crystal; symmetry; case; method; remark; result
trigonal GaAl2N3; P3m1; at 4.5 GPa; PET-OMAD-S (machine-learned potential); -; "κ_l,avg (300 K) 145.2 W/m·K; lattice thermal conductivity perpendicular to the c axis at room temperature 171.3 W/m·K; lattice thermal conductivity parallel to c (300 K) 93.05 W/m·K; direction-averaged lattice contribution to the thermal conductivity at room temperature with every element isotopically pure 153.5 W/m·K"
BaIn4Bi2; C2/m; -; WC; -; volume per atom 30.5 Å3/atom
epsilon-molybdic anhydride; -; uniaxial strain ε = +0.75% along [001]; r²SCAN+rVV10; -; "strain energy E_s 0.080 meV per atom; σ (uniaxial, tension positive) 0.192 GPa"
monoclinic ZrSe2I2; C2/m; -; LDA; without LO-TO splitting; ω_max(Γ) 313 cm⁻¹
Ga4AlN3As2; Imm2; -; r²SCAN+D4; doubtful: it includes the strain energy of another functional's geometry; formation enthalpy -0.55 eV/atom
orthorhombic Mg3CaO4; Pmmm; -; HSE06+BSE; -; refractive index at λ = 589 nm from the Bethe–Salpeter equation 1.851
tetragonal CaS2 (calcium disulphide); I4/mcm; -; PBEsol; -; formation enthalpy -1.45 eV/atom
rhombohedral Bi; R-3m; -; r²SCAN; -; mean density of states in a window of roughly ±0.2 eV centred on E_F 0.070 states/eV per atom
tetragonal SrZrSb; I4/mmm; -; HSE06; -; incompressibility 48 GPa
trigonal SrAl2Ge2O8; P-3; -; HSE06; doubtful; directionally averaged hole effective mass (harmonic mean) 5.735 m_e
tetragonal AlBN2; P-4m2; at 2.5 GPa; PBEsol; -; volume per atom 7.9 Å3/atom
RbTaF6; Fm-3m; +3% uniaxial strain along [111]; LDA; -; "mean high-frequency relative permittivity 1.708; zero-frequency electronic refractive index (directional average) 1.307; double refraction (n_e − n_o) 0.002"
tetragonal Pb2FeO2F2; I4/mmm; -; r²SCAN+rVV10; -; net magnetic moment μ 0.56 μ_B/atom
rhombohedral Ca2Pt3Ag; R-3m; in the unit cell of Ca2Pt3Cu; PBEsol; -; c-axis resistivity–mean free path product 15.19 10⁻¹⁶ Ω m²
trigonal Ge3C; P-3m1; -; r²SCAN; -; "elastic tensor component C33 255.3 GPa; elastic tensor component C44 59.85 GPa; VRH Poisson's ratio 0.251; empirical Vickers hardness estimate 8.701 GPa; aggregate compressional wave velocity V_P 5.578 km s⁻¹; polycrystalline shear wave velocity 3.218 km s⁻¹"
monoclinic K2AcLaSe4; P2/m; -; DSH; -; computed bandgap energy 3.89 eV
rhombohedral CsK2InCl6; R3; biaxially strained by +2% in the (0001) plane; r²SCAN; -; static dielectric constant 5.9
BaNbRhAs2; I-4m2; -; rSCAN; doubtful: it includes the strain energy of another functional's geometry; formation enthalpy -0.92 eV/atom
rhombohedral KRb2TlCl6; R-3; -; SG4; -; static dielectric constant 7.3
tetragonal SrPb2Bi; P4/mmm; biaxially strained by +1.6% in the (110) plane; LDA; -; "average Fermi velocity 6.346 10⁵ m/s; strain energy E_s 3.945 meV per atom; average in-plane normal stress (+ tensile, − compressive) 1.344 GPa"
monoclinic HfTe3 (hafnium tritelluride); P2_1/m; -; HSE06+D3(BJ); -; computed bandgap energy 0.00 eV
CaZnF5; C2/c; -; r²SCAN; -; elastic Debye temperature θ_D 374.1 K
GaAl3PN3; Pm; -; HSE06; doubtful; computed smallest direct gap 0.406 eV
wurtzite indium mononitride; P6_3mc; +1.8% [1-100]/[11-20] shear strain; GFN1-xTB (tight binding); -; "strain energy E_s 0.542 meV per atom; τ 0.558 GPa"
tetragonal CaZn3In; I4mm; -; r²SCAN; -; lowest optical-branch frequency at the BZ center (negative for an imaginary mode) 53.82 cm⁻¹
WRu5Al4; P4/mmm; -; PBEsol; -; incompressibility 235 GPa
hexagonal Cd3STe2; P6_3mc; -; PBEsol; -; volume per atom 30.8 Å3/atom
rhombohedral Mo4N3; R-3m; -; rev-vdW-DF2; -; mean density of states in a window of roughly ±0.2 eV centred on E_F 0.615 states/eV per atom
rhombohedral AlRhF6; R-3; -; PBEsol; -; "lowest optical-branch frequency at the BZ center (negative for an imaginary mode) 158.2 cm⁻¹; mean high-frequency relative permittivity 2.953; zero-frequency electronic refractive index (directional average) 1.718; double refraction (n_e − n_o) 0.061"
N3SO2F; Cc; -; r²SCAN+D3(BJ); without LO-TO splitting; ω_max(Γ) 2276 cm⁻¹
orthorhombic ZnGa3Si4; Imm2; -; HSE06; doubtful: it includes the strain energy of another functional's geometry; formation enthalpy 0.39 eV/atom
GaAl5P6; P-4m2; -; HSE06; -; computed smallest direct gap 2.290 eV